We ran HSE on BeSm2SrO5 (C222_1, #20) and found that its volume is 12.3 Å³ per atom.
When MoTlO4 (I4_1/a, #88) is calculated with HSEsol, the energy of formation is -1.47 eV per atom.
We ran HSE on Pa2BaO6 (P6_3/mcm, #193) and found that its calculated band gap is 5.05 eV.
We ran r²SCAN on CuSr6S3 (R3m, #160) (no spin) and found that its volume is 34.1 Å³ per atom.
When magnesium chromate (F-43m, #216) (no spin) is calculated with GGA-PBE, the density is 1.62 g/cm³ and the cohesive energy is 5.15 eV/atom.
We ran r2SCAN+rVV10 on AuZnCsS2 (Cmme, #67) and found that its volume is 25.6 Å³ per atom.
When Ti2PbCaO6 (I4mm, #107) is calculated with r²SCAN, the density is 5.85 g/cm³, the energy above competing phases is 36 meV/atom and the cohesive energy is 6.09 eV/atom.
We ran HSE06+D3 on CuAgTl2F6 (Fm-3m, #225) and found that its largest atomic moment is 1.23 μB and its magnetisation is 0.00 T.
We ran HSE on BaCs2P2O7 (C2, #5) and found that its calculated band gap is 6.49 eV.
We ran r2SCAN+rVV10 on PdSeS (Pca21) and found that its volume is 20.5 Å³ per atom.
When AlTh (Pnma, #62) is calculated with r²SCAN (remark: the magnetic order is undecided), the net moment is 0.23 μB per atom.
When K3CO3F (R-3c, #167) is calculated with r²SCAN, the density is 2.55 g/cm³, the energy above competing phases is 3 meV/atom and the cohesive energy is 4.61 eV/atom.
We ran r²SCAN on RbAg3Se2 (C2/m) and found that its calculated least direct gap is 0.41 eV.
We ran r²SCAN on lanthanum sulfide iodide (Pbca, #61) and found that its volume is 32.5 Å³ per atom.
When LuRbSe2 (R-3m, #166) is calculated with HSEsol, the calculated band gap is 2.67 eV.
When ThCsPS (Pnma, #62) is calculated with r²SCAN, the net moment is 0.00 μB per atom.
We ran GGA-PBE on Cu2SeS4 (C2, #5) and found that its volume is 31.0 Å³ per atom.
When lithium aluminum disulfide (Pna2_1, #33) is calculated with r²SCAN, the electronic permittivity by r2SCAN is 3.99.
We ran r2SCAN+rVV10 on Li3RbBr4 (Pmn2_1, #31) and found that its energy of formation is -1.75 eV per atom.
When PdBaGe2As (I4mm, #107) is calculated with r²SCAN, the volume is 22.0 Å³ per atom.
When AuPSe4 (P4_2/mcm, #132) is calculated with HSE, the calculated least direct gap is 1.81 eV.
We ran HSE on GaNaK2As2 (Ibam, #72) and found that its calculated least direct gap is 1.70 eV.
When Al2SiCN2 (Cmc2_1, #36) is calculated with GW (G0W0 from r2SCAN), the calculated band gap is 5.02 eV.
We ran r²SCAN on LuAuGe (P63mc) and found that its density is 12.35 g/cm³, its energy above competing phases is -66 meV/atom, its cohesive energy is 4.70 eV/atom and its states at Fermi level is 0.107 per eV per atom.